{"formula": "Pm-3m LaSn3(110) on P63/mmc Ru(10-11)", "xc": "r²SCAN+rVV10", "ideal work of separation (W_sep) [J m-2]": 3.25, "shortest interfacial contact distance [angstrom]": 2.61, "contact potential difference Φ(film) − Φ(substrate) [eV]": -0.721}
{"formula": "monoclinic YNbO₄(010) covered by cubic TiRu(111)", "xc": "r²SCAN+rVV10", "remark": "this method failed a lab check: work of separation", "ideal work of separation (W_sep) [J m-2]": 1.77}
{"formula": "rhombohedral As(0001) covered by FeSi-type PdGa(110)", "xc": "r²SCAN+rVV10", "ideal work of separation (W_sep) [J m-2]": 1.09, "shortest interfacial contact distance [angstrom]": 2.43, "contact potential difference Φ(film) − Φ(substrate) [eV]": 0.158}
{"formula": "rutile-type RuO₂(100) covered by α-Tl(0001)", "xc": "r²SCAN+rVV10", "ideal work of separation (W_sep) [J m-2]": 1.14, "shortest interfacial contact distance [angstrom]": 2.45, "contact potential difference Φ(film) − Φ(substrate) [eV]": -2.24}